HSE06 ΔSCF on r2SCAN geometries predicts that the F_O defect in InGaZnO4 (P2/m) (Ga and Zn ordered in rows, charge +1, on the O site with 1 Zn at 1.98 Å and 3 In at 2.15 to 2.17 Å, atom: In with 5 O at 2.12 to 2.21 Å and 1 F at 2.31 Å, 2.3 Å from the defect) (remark: such values missed their lab check, which had only other elements) has an In 3d XPS chemical shift vs. the equivalent site in the defect-free crystal of 0.65 eV and an In 3d core-level shift with respect to the site-averaged pristine bulk value of 0.63 eV.